Calculated properties

[DFT-HSE06] AlN, Mg–Mg complex (Mg_{Al}–Mg_{Al}), charge 0, spin 1, about Cs symmetry, nucleus: Mg with 4 N at 1.99 to 2.19 Å, part of the defect, 2.19 Å from the atom with the most spin: quadrupole coupling eQVzz/h of ²⁵Mg = 20.7 MHz, field-gradient asymmetry η = 0.04, net spin on the atom (in its Voronoi cell) = 0.024 electrons, net s spin on the atom (in its PAW sphere) = -0.003 electrons, net p spin on the atom (in its PAW sphere) = 0.007 electrons, net d spin on the atom (in its PAW sphere) = 0.005 electrons
[DFT-HSE06] MgO, N–Na complex (N_{O}–Na_{Mg}), charge -1, spin 1/2, about C4v symmetry, nucleus: Mg with 5 O at 2.05 to 2.11 Å and 1 N at 2.10 Å, 2.1 Å from the atom with the most spin: quadrupole coupling eQVzz/h of ²⁵Mg = 0.95 MHz, net spin on the atom (in its Voronoi cell) = 0.051 electrons, net s spin on the atom (in its PAW sphere) = 0.006 electrons, net p spin on the atom (in its PAW sphere) = 0.011 electrons, net d spin on the atom (in its PAW sphere) = 0.007 electrons
[PBEsol on HSE06 geometries] beta-Si3N4, Mg–P complex (Mg_{Si}–P_{Si}), charge 0, spin 1/2, about C1 symmetry, nucleus: Mg with 4 N at 1.92 to 2.00 Å, part of the defect, 2.0 Å from the atom with the most spin (remark: the sign means little, as η is near 1): quadrupole coupling eQVzz/h of ²⁵Mg = -6.76 MHz
[DD-PBE0 on HSE06 geometries] 4H-SiC, Ga–Mg complex (Ga_{Si}–Mg_{Si}), 4H polytype, charge 0, spin 3/2, on the hexagonal site of Si and the quasi-cubic site of Si, about Cs symmetry, nucleus: Mg with 4 C at 2.08 to 2.17 Å, part of the defect, 2.08 Å from the atom with the most spin: quadrupole coupling eQVzz/h of ²⁵Mg = -2.93 MHz, net spin on the atom (in its Voronoi cell) = 0.141 electrons